{"compound": "α-Al2O3", "space_group": "R-3c", "system": "(H_{i}–Si_{Al}) defect complex, μ_tot(q = -1) = 1 μB, μ_tot(q = -2) = 0 μB, q = -1 in a metastable atomic configuration", "method": "HISS", "remark": "it has rearranged away from the named sites; such values missed their lab check", "emission linewidth at 0 K for hole capture by the -2 charge state [eV]": 0.91}
{"compound": "reaction Rh(MeCp)(chd)* → Rh(chd)* + (MeCp)* on Rh(211) precovered with 1.7 (MeCp) per nm²", "system": "1.78 nm² cell, chd: 1,3-cyclohexadiene", "method": "RPBE//rev-vdW-DF2", "remark": "the layer has a lower arrangement that the search missed; the barrier may be far too high, as the top wasn't joined to the reactant; no saddle, as the path falls straight to the products", "E_max of the proposed path vs. gas-phase reactant [eV]": 1.60}